Computed values

According to r²SCAN+rVV10, Ag2MgGaSe4 (space group I-4) has a shear modulus μ of 9.6 GPa, an E-modulus of 27.3 GPa, a Poisson coefficient of 0.42, a crystallographic density Dx of 5.15 g/cc, a bulk modulus of 55.7 GPa and a universal anisotropy index (5G_V/GR + KV/KR − 6) of 1.7.
As measured, Pr2SiO4Te (α, orthorhombic) has a density of 6.449 g/cm³ (single crystal, calculated from X-ray cell). At the r2SCAN meta-GGA level, Pr2SiO4Te (space group Pbcm) shows a shear modulus μ of 54.4 GPa, an E-modulus of 141 GPa, a Poisson coefficient of 0.29, a crystallographic density Dx of 6.34 g/cc, a bulk modulus of 113 GPa and a universal anisotropy index (5G_V/GR + KV/KR − 6) of 0.09.
According to r2SCAN meta-GGA, Sc6P5 (space group C2/m) has a shear modulus μ of 60.6 GPa, an E-modulus of 147 GPa, a Poisson coefficient of 0.22, a crystallographic density Dx of 3.19 g/cc, a bulk modulus of 86.3 GPa and a universal anisotropy index (5G_V/GR + KV/KR − 6) of 0.31.
At the r²SCAN+U level, ZrWO4 (space group I4_1/amd) shows a shear modulus μ of 143 GPa, an E-modulus of 366 GPa, a Poisson coefficient of 0.28, a crystallographic density Dx of 8.87 g/cc, a bulk modulus of 279 GPa and a universal anisotropy index (5G_V/GR + KV/KR − 6) of 0.73.
According to r2SCAN meta-GGA, ordered AgGaTe0.5S1.5 (space group C2) has a shear modulus μ of 18.4 GPa, an E-modulus of 49.9 GPa, a Poisson coefficient of 0.36, a crystallographic density Dx of 5.10 g/cc, a bulk modulus of 58.5 GPa and a universal anisotropy index (5G_V/GR + KV/KR − 6) of 0.83.
According to r2SCAN meta-GGA, Sc4CuAu2Zn (space group R-3m) has a shear modulus μ of 44.5 GPa, an E-modulus of 117 GPa, a Poisson coefficient of 0.31, a crystallographic density Dx of 7.85 g/cc, a bulk modulus of 103 GPa and a universal anisotropy index (5G_V/GR + KV/KR − 6) of 0.64.
At the r2SCAN meta-GGA level, Sr2ZnHfS5 (space group Cmc2_1) shows a shear modulus μ of 30.3 GPa, an E-modulus of 76.1 GPa, a Poisson coefficient of 0.26, a crystallographic density Dx of 4.69 g/cc, a bulk modulus of 51.3 GPa and a universal anisotropy index (5G_V/GR + KV/KR − 6) of 0.61.
At the r2SCAN meta-GGA level, Ca2Ag5Zn5 (space group Pmmm) shows a shear modulus μ of 30.1 GPa, an E-modulus of 79.7 GPa, a Poisson coefficient of 0.32, a crystallographic density Dx of 6.97 g/cc, a bulk modulus of 74.9 GPa and a universal anisotropy index (5G_V/GR + KV/KR − 6) of 0.10.
At the r2SCAN meta-GGA level, CaW2Al4 (space group I4/mmm) shows a shear modulus μ of 95.0 GPa, an E-modulus of 232 GPa, a Poisson coefficient of 0.22, a crystallographic density Dx of 7.08 g/cc, a bulk modulus of 137 GPa and a universal anisotropy index (5G_V/GR + KV/KR − 6) of 0.17.
At the r2SCAN meta-GGA level, Ni2PdB (space group Cmcm) shows a shear modulus μ of 61.9 GPa, an E-modulus of 170 GPa, a Poisson coefficient of 0.38, a crystallographic density Dx of 9.49 g/cc, a bulk modulus of 224 GPa and a universal anisotropy index (5G_V/GR + KV/KR − 6) of 3.8.
At the r2SCAN meta-GGA level, TaIr5Al4 (space group P4/mmm) shows a shear modulus μ of 148 GPa, an E-modulus of 373 GPa, a Poisson coefficient of 0.26, a crystallographic density Dx of 15 g/cc, a bulk modulus of 263 GPa and a universal anisotropy index (5G_V/GR + KV/KR − 6) of 0.04.
According to r2SCAN meta-GGA, Ca2Ag3Zn2 (space group C2/m) has a shear modulus μ of 23.0 GPa, an E-modulus of 60.8 GPa, a Poisson coefficient of 0.32, a crystallographic density Dx of 6.04 g/cc, a bulk modulus of 54.3 GPa and a universal anisotropy index (5G_V/GR + KV/KR − 6) of 1.1.
At the r²SCAN+rVV10 level, C15H10N4 (space group P-1) shows a shear modulus μ of 4.0 GPa, an E-modulus of 10.5 GPa, a Poisson coefficient of 0.33, a crystallographic density Dx of 1.32 g/cc, a bulk modulus of 8.5 GPa and a universal anisotropy index (5G_V/GR + KV/KR − 6) of 11.
According to r²SCAN+rVV10, Sr4InS5 (space group I4) has a shear modulus μ of 30.6 GPa, an E-modulus of 77.2 GPa, a Poisson coefficient of 0.26, a crystallographic density Dx of 3.93 g/cc, a bulk modulus of 53.7 GPa and a universal anisotropy index (5G_V/GR + KV/KR − 6) of 0.77.
According to r2SCAN meta-GGA, Ca2Y2Pt3 (space group R-3m) has a shear modulus μ of 31.6 GPa, an E-modulus of 82.6 GPa, a Poisson coefficient of 0.31, a crystallographic density Dx of 8.45 g/cc, a bulk modulus of 70.6 GPa and a universal anisotropy index (5G_V/GR + KV/KR − 6) of 0.48.
According to r2SCAN meta-GGA, La2Te4O11 (space group C2/c) has a shear modulus μ of 31.2 GPa, an E-modulus of 77.1 GPa, a Poisson coefficient of 0.24, a crystallographic density Dx of 5.86 g/cc, a bulk modulus of 44.2 GPa and a universal anisotropy index (5G_V/GR + KV/KR − 6) of 1.1.
According to r2SCAN meta-GGA, Ti5MnPt6 (space group Immm) has a shear modulus μ of 96.4 GPa, an E-modulus of 250 GPa, a Poisson coefficient of 0.29, a crystallographic density Dx of 13.3 g/cc, a bulk modulus of 202 GPa and a universal anisotropy index (5G_V/GR + KV/KR − 6) of 0.70.
According to r2SCAN meta-GGA, Ca4RhAu3 (space group R-3m) has a shear modulus μ of 24.9 GPa, an E-modulus of 65.4 GPa, a Poisson coefficient of 0.32, a crystallographic density Dx of 7.89 g/cc, a bulk modulus of 59.0 GPa and a universal anisotropy index (5G_V/GR + KV/KR − 6) of 0.09.
According to r2SCAN meta-GGA, Er2Ni2Pb (space group Cmmm) has a shear modulus μ of 31.3 GPa, an E-modulus of 83.6 GPa, a Poisson coefficient of 0.34, a crystallographic density Dx of 10.9 g/cc, a bulk modulus of 85.3 GPa and a universal anisotropy index (5G_V/GR + KV/KR − 6) of 1.8.
According to r2SCAN meta-GGA, AuGeSi (space group Amm2) has a shear modulus μ of 30.1 GPa, an E-modulus of 79.4 GPa, a Poisson coefficient of 0.32, a crystallographic density Dx of 7.68 g/cc, a bulk modulus of 56.2 GPa and a universal anisotropy index (5G_V/GR + KV/KR − 6) of 5.9.
According to r2SCAN meta-GGA, Pd4As3Se5 (space group R3) has a shear modulus μ of 34.5 GPa, an E-modulus of 92.8 GPa, a Poisson coefficient of 0.35, a crystallographic density Dx of 7.40 g/cc, a bulk modulus of 100 GPa and a universal anisotropy index (5G_V/GR + KV/KR − 6) of 0.09.
According to r2SCAN meta-GGA, Y2Pt3AuAl4 (space group P-4m2) has a shear modulus μ of 30.2 GPa, an E-modulus of 84.2 GPa, a Poisson coefficient of 0.39, a crystallographic density Dx of 9.53 g/cc, a bulk modulus of 130 GPa and a universal anisotropy index (5G_V/GR + KV/KR − 6) of 0.47.
According to r2SCAN meta-GGA, RuRh4In5 (space group P4/mmm) has a shear modulus μ of 70.5 GPa, an E-modulus of 186 GPa, a Poisson coefficient of 0.32, a crystallographic density Dx of 11 g/cc, a bulk modulus of 174 GPa and a universal anisotropy index (5G_V/GR + KV/KR − 6) of 0.60.
At the r²SCAN+rVV10 level, CaSnSe3 (space group R-3) shows a shear modulus μ of 19.2 GPa, an E-modulus of 51.5 GPa, a Poisson coefficient of 0.34, a crystallographic density Dx of 4.81 g/cc, a bulk modulus of 52.7 GPa and a universal anisotropy index (5G_V/GR + KV/KR − 6) of 0.73.